Computed values

When a slab cut parallel to the (10-10) plane of Y3NiIn5 (thickness t ≈ 13 Å (ordered-cell indices), Cd substitution at the outermost In sites) is calculated with HSE06 hybrid DFT, the calculated band gap Eg is 0.00 eV.